Within r²SCAN+rVV10, a (10-17)-oriented surface of CaBa4S5 (space group R-3m) (outermost layer a half layer of S, subsurface Ba, S, Ba, S and Ca) is found to have an outward shift δz of outer S atoms with respect to mid-slab of 0.05 Å. Magnesium incorporated on the lithium sublattice in Li8N2Te (space group I41md) (Wyckoff site 8b, x = 0, y = 0.15, z = 0.18, growth conditions minimizing the defect formation energy) was studied in r²SCAN with HSE06 band edges (remark: further charges may be stable), where its defect formation energy of the +1 charge state for EF at the valence band edge equals -1.06 eV and its defect formation energy of the -1 charge state for EF at the valence band edge equals 5.78 eV.